Simulation summary

At the DD-r2SCAN level, the Mg-Ge pair (MgGa–GeGa) in beta-Ga2O3 (C2/m, monoclinic) (ground-state structure at each charge state q) (remark: not checked against measurements) shows a transition level above valence band (+1/0) of 1.13 eV, a pressure coefficient of the transition level's height above the valence band (+1/0) of -11 meV/GPa and a pressure coefficient of the transition level's depth below the conduction band (+1/0) of 55 meV/GPa. According to DD-r2SCAN, Mg on Si's site next to interstitial C in 4H-SiC (P63mc) (on the quasi-cubic site of Si, net spin 1 μB at charge -1 and 0 μB at charge -2) has a transition level above valence band (-1/-2) of 2.68 eV and a transition level below conduction band (-1/-2) of 0.82 eV. At the HSE06 hybrid DFT level, the Sn-Ga pair (SnSi–GaSi) in diamond cubic Si (spin magnetic moments of 0 and 1 μB in charge states +1 and 0, respectively) (remark: one charge would lose its carrier to a band) shows a transition level above valence band (+1/0) of -0.11 eV and a transition level below conduction band (+1/0) of 1.24 eV. According to HSE06 hybrid DFT, the vacancy-Ga pair (VN–GaAl) in wurtzite AlN (spin magnetic moments of 0 and 1 μB in charge states +3 and +2, respectively) has a transition level above valence band (+3/+2) of 0.84 eV and a transition level below conduction band (+3/+2) of 4.76 eV. At the r2SCAN meta-GGA level, N on O's site next to Ta on Hf's site in monoclinic HfO2 (P21/c) (on the O site with 4 Hf neighbours at a mean 2.20 Å, net spin 1 μB at charge -1 and 2 μB at charge -2) (remark: the pair isn't bound at some charges; one charge would lose its carrier to a band; this method missed its lab check) shows a transition level above valence band (-1/-2) of 4.68 eV and a transition level below conduction band (-1/-2) of -0.09 eV. At the dielectric-dependent range-separated hybrid r2SCAN level, substitutional Ni on the S site in freestanding 1T-HfS2 monolayer (remark: the same atoms are lower as another defect; such values missed their lab check) shows a transition level above valence band (+2/+1) of 1.29 eV, a transition level below conduction band (+2/+1) of 1.77 eV, a transition level relative to the vacuum level (+2/+1) of -6.21 eV, a transition level above valence band (+1/0) of 1.64 eV, a transition level below conduction band (+1/0) of 1.42 eV and a transition level relative to the vacuum level (+1/0) of -5.86 eV. According to DD-r2SCAN, Rh on Ga's site in zinc-blende GaP (F-43m) (in its lowest form at each charge) (remark: the spin is unsure; not checked against measurements) has a transition level above valence band (+1/0) of 0.59 eV, a pressure coefficient of the transition level's height above the valence band (+1/0) of -15 meV/GPa and a pressure coefficient of the transition level's depth below the conduction band (+1/0) of -3 meV/GPa. At the DD-r2SCAN level, an Al atom occupying a Si lattice site (AlSi) in zircon (ZrSiO4) (spin magnetic moments of 2 and 1 μB in charge states +1 and 0, respectively) (remark: the same atoms are lower as another defect) shows a transition level above valence band (+1/0) of 0.92 eV and a transition level below conduction band (+1/0) of 6.76 eV.